[DFT-r2SCAN] Ag5 In1 Sn1 [C2/c, No. 15], (131)-oriented surface: work function = 4.40 eV
[r²SCAN+rVV10] Tl2SrTiS4 [P21212]: density = 5.24 g/cm³, energy above competing phases = 37 meV/atom, cohesive energy = 4.32 eV/atom
[strained cells' stresses (r²SCAN)] Ca3 Hg3 Sb4 [I-43d, No. 220], temperature: 300, bands: hse06, carriers: electrons, doping: 19: longitudinal modulus, as AMSET was given it = 68 GPa
[DFT-r2SCAN] Re4Si7 [P-4c2]: density = 10.36 g/cm³, energy above competing phases = 74 meV/atom, cohesive energy = 6.06 eV/atom